First-principles data

| crystal | symmetry | system | functional | remark | electron effective mass [m0] |
|---|---|---|---|---|---|
| ordered Zr₀.₇₅Ti₀.₂₅O₂ | Amm2 | - | SCAN | doubtful | 2.51 |
| Sb2FeGaO6 | R3 | -2% biaxial strain in the (0001) plane | PBE | doubtful | 7.59 |
| CaLa₂SnO₆ | P2₁/c | - | PBE | - | 0.53 |
| CsAuF₂ | R3̄m | using the CsAgF₂ cell parameters | PBEsol+U | doubtful: the gap is so narrow that the bands may be inverted | 0.54 |
| K2WO4 | C2/m | +0.8% biaxial strain in the (001) plane | PBEsol | - | 0.58 |
| Ge₂SnN₄ | P2₁/m | - | PBEsol | - | 0.19 |
| Mg₂CdZn₃S₆ | P3m1 | - | PBEsol | - | 0.20 |
| In2GaAlO6 | P-6m2 | - | PW91 | - | 0.21 |